First-principles data

rev-vdW-DF2 run on reaction Al(C2H5)2(Cp)* → Al(C2H5)(Cp)* + C2H5* on Al-terminated RuAl(100) (remark: this method puts whole depositions too far uphill) finished: ΔE_rxn (species adsorbed separately) = 0.08 eV
rev-vdW-DF2 run on the reaction Rh(CH3C(O)CC(CH3)O)* → Rh* + CH3C(O)CC(CH3)O* on Al/Rh-terminated RhAl(110) (remark: this method puts whole depositions too far uphill) finished: ΔE_rxn (species adsorbed separately) = 0.08 eV